{"formula": "FePt", "sg": "P-6m2, No. 187", "xc": "DFT-PBEsol", "net moment [μB per atom]": 1.56, "experiment": "FePt (L1_0, P4/mmm): saturation moment per atom = 1.7 μB (approximate value, magnetometry)"}